compound & space group & case & theory & result \\
\hline
Sc3 Se1 Si1 & P2$_1$/m, no. 11 & - & HSE12 & density of states N(E) averaged over approximately E$_F$ ± 0.2 eV 0.560 states/eV per atom \\
trigonal Se & - & substitutional Mo (MoSe), 5.56% Mo & BEEF-vdW & calculated HOMO-LUMO gap 0.000 eV \\